Crystal	Symmetry	Theory	Highest polar longitudinal frequency [cm-1]
Ba2InMoO6	No. 139	r2SCAN+U and HSE06	766
CaBiO2Cl	P21/m	r²SCAN	621
ZrW2O8	P213	r²SCAN	1036
cubic rubidium calcium fluoride	-	r²SCAN	501
RbVCl3	No. 194	r2SCAN+U+rVV10 and HSE06	331
MnTiTeO6	No. 163	r2SCAN+U and HSE06	753
Cs(NH3)NH2	No. 62	r²SCAN	3510
Ba2Sc2O5	No. 15	r²SCAN	780
SnV3O8	Cm	r2SCAN+U and HSE06	1025
YScCF2	No. 156	r²SCAN	628
Sr2Co(OH)6	P21/c	r2SCAN+U and HSE06	3718
CuZn2WO6	No. 1	r2SCAN and HSE06	867
Ca2SnO4 (calcium orthostannate)	No. 74	r²SCAN	679
Sr3ScCrO6	No. 167	r2SCAN+U and HSE06	640
ottemannite Sn2S3	Pnma	r2SCAN and r2SCAN+rVV10	321
NiCoF4	No. 65	r2SCAN+U and HSE06	549
BaAu2SiSeS3	No. 1	r2SCAN and r2SCAN+rVV10	519
CsSb (cesium monoantimonide)	No. 19	r2SCAN and r2SCAN+rVV10	154
BaSr2CrO5	No. 140	r2SCAN+U and HSE06	796
CuGeO3 (copper germanate)	No. 148	r2SCAN and HSE06	881
BaZnFeF7	No. 14	r2SCAN+U and HSE06	582
spinel zinc indate	No. 227	r²SCAN	578
Ca3GeS4	No. 25	r²SCAN	332
La3MnGaS7	No. 173	r2SCAN and HSE06	393